{"compound": "GeCSi14", "space_group": "No. 6", "method": "GFN1-xTB (tight binding)", "volume [Å³ per atom]": 20.5}
{"compound": "zinc-blende ZnSe", "observed": "band gap 2.7 eV (bulk)", "method": "PBE0@PBE", "calculated band gap [eV]": 2.92}
{"compound": "niobium rhenium silicide NbReSi", "space_group": "No. 157", "method": "PBEsol", "density of states within about 0.4 eV of the Fermi level [states/eV per atom]": 0.581}
{"compound": "zirconium titanium cobalt silicide ZrTiCoSi2", "space_group": "No. 119", "system": "(100) slab, film thickness 3.8 Å", "method": "PBE", "mean distance to the nearest neighbour [Å]": 2.435, "distance between the film's outermost nuclei [Å]": 3.275, "shortest distance between two atoms [Å]": 2.309}